Computed values

[DFT-HSE06] SrSiAs₂, (110)-oriented film, film thickness ~10 Å, plane indexed on the ordered lattice, Sb replacing the outermost As atoms: computed E_gap = 1.49 eV
[mTASK] CuAlSeTe (0 1 0) (No. 9), film thickness 8.2 Å: computed E_gap = 2.10 eV
[DFT-r2SCAN] CsRbPbCd₂Se₄ (No. 8): computed E_gap = 1.74 eV
[HSEsol] VPt₈ (No. 139): computed E_gap = 0.00 eV